First-principles data

Calculations on WMoO6 (No. 35) (+3% axial strain along [001] at fixed cross-section) with DFT (PBEsol) (remark: doubtful) yield a mean electron mass of 0.36 electron masses.

With DFT-LDA, we obtain for t-HfO2 a lowest optical phonon at the zone centre (negative if imaginary) of 103.6 cm⁻¹.

With GW (G0W0 from PBE), we obtain for Mg3SeTe2 (No. 156) ((0001) in-plane biaxial strain of -0.5%) a calculated band gap of 3.1 eV.

Calculations on Ru3Co2 (No. 164) with MACE-MPA-0 (machine-learned potential) yield an energy of formation of 0.5 eV per atom.

Calculations on β-V2H (No. 12) with DFT (r2SCAN) yield a density of states within about 0.2 eV of the Fermi level of 0.677 states/eV per atom and a mean Fermi velocity of 3.615 10⁵ m/s.

With DFT (PBEsol), we obtain for GaAl2As3 (Imm2) a volume of 23 Å³ per atom.

Calculations on AlTaO4 (No. 115) with DFT (PBEsol) yield a density of 7.721 g/cm³, a mean distance to the nearest neighbour of 1.907 Å, a lattice constant a of 3.382 Å, a lattice constant c of 5.113 Å and a mean distance from the Al site to its 4 nearest neighbours of 1.908 Å. Measurements on AlTaO4 (alumotantite, Pbcn) find a density of 7.47 g/cm³.

Calculations on InLiTe (No. 62) with PET-OMat-S (machine-learned potential) yield a shear modulus (Hill average) of 11.17 GPa, a Young's modulus (Hill average) of 27.97 GPa, a Poisson's ratio (Hill average) of 0.252, a longitudinal speed of sound in a polycrystal of 2.609 km/s, a transverse speed of sound in a polycrystal of 1.502 km/s and an elastic Debye temperature of 163.8 K.

With PBE+rVV10L, we obtain for WO3 (Pm-3m) a calculated band gap of 0.6 eV. In the lab, WO3 (P21/c) shows a band gap of 2.8 eV (n-type).

With DFT (r2SCAN), we obtain for RuCoNiSi6 (No. 156) (ε_biax = +1.5% in the (0001) plane, all other strains zero) a density of states within about 0.2 eV of the Fermi level of 0.363 states/eV per atom.

With DFT (PBEsol), we obtain for HfNbO4 (No. 166) ((0001) in-plane biaxial strain of -1%) a lattice constant a of 3.479 Å, a lattice constant c of 17.62 Å, a density of 9.048 g/cm³, a mean distance to the nearest neighbour of 2.143 Å, a shortest distance from O to its first shell of neighbours of 2.138 Å and a longest distance from O to its first shell of neighbours of 2.204 Å.

With PET-OMat-S (machine-learned potential), we obtain for Al5P2As3 (No. 160) an energy of formation of -0.5 eV per atom.

Calculations on TiTaCo8Cu2 (R3m) (-3% uniaxial strain along [0001], other dimensions held) with DFT (PBEsol) (remark: doubtful) yield a net moment of 0.5 μB per atom.

With MACE-MPA-0 (machine-learned potential), we obtain for InGaO3 (No. 161) a bulk modulus of 162 GPa.

With DFT (r2SCAN), we obtain for GeSiO4 (No. 216) (at 5 GPa) (remark: without LO-TO splitting) a top optical phonon of 1229 cm⁻¹.

With PBE+D3(BJ), we obtain for tetragonal LaOCl a mean electron mass of 0.89 electron masses.

With DFT-LDA, we obtain for 6H-SiC ((0001) in-plane biaxial strain of +2%) a calculated smallest direct gap of 3.076 eV. Measurements on unstrained SiC (3C, F-43m) find a smallest direct gap of 6.0 eV (298 K).

With PET-OMat-S (machine-learned potential), we obtain for TiCr4C5 (R-3m) an elastic constant C44 of 186.4 GPa, a Poisson's ratio (Hill average) of 0.242, a longitudinal speed of sound in a polycrystal of 9.049 km/s, a transverse speed of sound in a polycrystal of 5.282 km/s and an elastic Debye temperature of 845.9 K.

With SevenNet-l3i5 (machine-learned potential), we obtain for beta-Ge3N4 (No. 176) a bulk modulus of 166 GPa. When it is measured, the bulk modulus is 218 GPa (β).

With DFT (PBE), we obtain for Ba2ZrSnO6 (No. 225) (-0.75% [111] uniaxial strain) a volume of 15 Å³ per atom.

Calculations on Al3B5N8 (No. 156) with PBE+D4 (remark: doubtful: it includes the strain energy of another functional's geometry) yield an energy of formation of -0.6 eV per atom.

With DFT (PBEsol), we obtain for PtNi3GeSi3 (No. 6) (+2.4% [010] uniaxial strain) a density of states within about 0.2 eV of the Fermi level of 0.293 states/eV per atom, an energy relative to the unstrained cell of 2.887 meV/atom and a uniaxial stress, positive in tension of 3.125 GPa.

With DFT-LDA, we obtain for a sheet of GeSe (+0.75% biaxial strain in its plane) an electron affinity of 4.6 eV.

Calculations on Sb3N5 (No. 63) with mBJ (remark: doubtful) yield a hole mass (harmonic mean over directions) of 1.166 m_e.